Zr3SiO (Cmcm) was studied in DFT (PBEsol), where its ΔH_f equals -1.62 eV atom⁻¹.
Within TPSS, Hf2TaNbC4 (I4/mmm) (remark: doubtful: it includes the strain energy of another functional's geometry) is found to have a ΔH_f of -0.93 eV atom⁻¹.
A15 SbV3 was studied in DFT (r2SCAN), where its ΔH_f equals -0.28 eV atom⁻¹.
Within DFT (r2SCAN), NbVIr2 (P4/mmm) is found to have a ΔH_f of -0.59 eV atom⁻¹.